DFT results

compound & space group & theory & remark & result \\
\hline
lithium nickel cobalt oxide (Li2Ni3CoO8) & Cm & r2SCAN+U & the magnetic order is undecided & largest atomic moment 2.80 μB; magnetisation 0.27 T \\
Fe2UO6 & P42/mnm & r2SCAN+U & - & largest atomic moment 3.99 μB; magnetisation 0.00 T; lead of parallel spins over the best other order -116 meV per magnetic atom \\